Computed values

According to optB88-vdW, the (110) surface of TaRu3Si2 (P4/mmm) (8.2 Å film) (remark: doubtful: it includes the strain energy of another functional's geometry) has a surface energy of 2.1 J/m².

According to DFT-HSE06, a thin (11-20)-oriented layer of Ru2Co2NiAl5 (about 8 Å thick (on the ordered crystal's own axes)) has a calculated band gap of 0.0 eV.

At the HISS level, a two-dimensional (2D) nanosheet of MnNiS4 (remark: doubtful) shows a calculated widest gap near the Fermi level of 0.851 eV and a calculated gap between filled and empty levels of 0.851 eV.

According to DFT (LDA), the (100) surface plane of LaRh2SbAs (P4/nmm) (4.4 Å film) (remark: doubtful: it includes the strain energy of another functional's geometry) has a surface energy of 1.1 J/m².

According to HSE12s, Ti6Ga2N (P4/mmm) has a density of states within about 0.4 eV of the Fermi level of 0.752 states/eV per atom.

According to DFT-HSE06, the (101) surface plane of LaSc2In3 (P4/mmm) (10.3 Å film) has a work function of 3.5 eV.

According to sX-LDA, a two-dimensional (2D) nanosheet of Hf3S2SeTe3 (P31m) (2 layers) (remark: doubtful: this k-mesh is coarse for a metal) has an electron affinity of 5.0 eV.

According to DFT-PBEsol, MnCo (P-3m1) has a volume of 10 Å³ per atom.

According to DFT (LDA), the K_La defect in La3TiBi5 (P63/mcm) (1 in 12) (remark: doubtful) has a density of states within about 0.4 eV of the Fermi level of 0.416 states/eV per atom.

At the DFT-PBEsol level, Ti12Al3CdP2 (P-6) shows a volume of 16 Å³ per atom.

At the PET-OMat-S (machine-learned potential) level, Ru5NiIr5Co (Imm2) shows a bulk modulus of 278 GPa.

According to DFT (LDA), the (10-10) surface plane of NaICl2 (P63/mmc) (11.4 Å film) has an electron affinity of 4.9 eV.